## In2O3 in the amorphous phase, In atom (bonded to 6 O; 3.66 Å from the defect) at interstitial H (charge +1; as a hydroxyl; nearest metals In at 2.5 Å, In at 2.6 Å, In at 2.7 Å, In at 2.8 Å and In at 3.0 Å)
HSE06 on r2SCAN geometries results
remark: such values missed their lab check, which had only other elements; a learned potential made the glass; the sign means little, as η is near 1
¹¹⁵In quadrupolar coupling constant C_Q: -170 MHz